First-principles data

Formula & Space group & Case & Method & Remark & Surface formation energy [J m⁻²] \\
\hline
hexagonal V2MoC3 & P-6m2, no. 187 & (10-12) slab & r2SCAN & - & 2.46 \\
ScAlO3 & P63/mmc & (10-12) surface & r2SCAN & - & 1.64 \\
ScGa2RhO6 & P-1 & (10-1) surface & r2SCAN & - & 0.91 \\
CoGa4Al & I4/mcm & (110) surface, no spin & r2SCAN & - & 0.96 \\
tetragonal KBeAlAs2 & I-4m2, no. 119 & (001) slab & r2SCAN+rVV10 & - & 0.42 \\
tetragonal silver monoxide & P42/m, no. 84 & (101) slab & r2SCAN & - & 0.71 \\
orthorhombic Na4GaAlTa2O10 & Pmc21, no. 26 & (110) slab & r2SCAN & - & 1.20 \\
spinel cadmium indium selenide & Fd-3m, no. 227 & (100) slab & r2SCAN+rVV10 & - & 0.54 \\
tetragonal Ba3Ag2Si2Te8 & I-42d, no. 122 & (100) slab & r2SCAN+rVV10 & - & 0.44 \\
Zr6TaSbO17 & Ima2 & (411) surface & r2SCAN & - & 1.58 \\
hexagonal CoBeB & P-62m, no. 189 & (21-31) slab & r2SCAN & - & 2.31 \\
CaMg2(CO3)3 & Cc & (20-1) surface & r2SCAN & may be polar & 1.04 \\
cubic nitrogen(III) fluoride & P213, no. 198 & (310) slab & r2SCAN+rVV10 & - & 0.08 \\
cubic Co17P8 & Fm-3m, no. 225 & (111) slab & r2SCAN & - & 1.81 \\
FeCoSi4 & R-3m & (01-12) surface & r2SCAN & - & 1.55 \\
tetragonal KTeO3 & I4, no. 79 & (112) slab & r2SCAN & - & 0.40 \\
rhombohedral TlHg3Cd3GeAs3Se12 & R3, no. 146 & (10-11) slab & r2SCAN+rVV10 & - & 0.43 \\
cubic PtGa & P213, no. 198 & (201) slab & r2SCAN & - & 1.34 \\
1T-platinum ditelluride & - & (0001) slab & r2SCAN+D4 & - & 0.23 \\
tetragonal NaHgAsS4 & I-4, no. 82 & (121) slab & r2SCAN+rVV10 & - & 0.39 \\
tetragonal Sc6SiN4 & I4/mmm, no. 139 & (112) slab & PBEsol & - & 1.31 \\
MoRe2B6 & Cmcm & (110) surface & r2SCAN & - & 3.67 \\
monoclinic TlV3O8 & P21/m, no. 11 & (102) slab & r2SCAN+U & - & 0.27 \\
tetragonal Ga2Se5 & I4/m, no. 87 & (110) slab & r2SCAN+rVV10 & may be polar & 0.62 \\
triclinic Ba2Mn3GaGeAs3 & P1, no. 1 & (1-11) slab & r2SCAN & - & 0.59 \\
rhombohedral Mo3Re2C4 & R3m, no. 160 & (10-11) slab & r2SCAN & - & 3.10 \\
triclinic BiAsO3 & P-1, no. 2 & (010) slab & r2SCAN+D4 & - & 0.29 \\
BeSi3As2 & I-4m2 & (116) surface & r2SCAN & - & 1.22 \\
cubic Nb6AlSb & Pm-3, no. 200 & (110) slab & PBEsol & - & 2.24 \\
tetragonal NbNOF6 & P42cm, no. 101 & (211) slab & r2SCAN+rVV10 & - & 0.23 \\
monoclinic Y4CoSc3W4O24 & Cc, no. 9 & (010) slab, no spin & r2SCAN+rVV10 & - & 1.78 \\
orthorhombic cadmium metastannate & Pnma, no. 62 & (010) slab & r2SCAN & - & 1.30 \\